First-principles data

| Compound | Case | Functional | Remark | ⁷¹Ga quadrupole coupling constant (C_Q) [MHz] | Asymmetry parameter of the nuclear quadrupole interaction |
|---|---|---|---|---|---|
| a-InGaZnO4 at a low density of 5.53 g/cm³ | Ga atom (bonded to 4 O at 1.80 to 1.85 Å), defect-free, melt-quenched sample 7 | DFT (r2SCAN) | such values missed their lab check; a learned potential made the glass | 15.0 | 0.29 |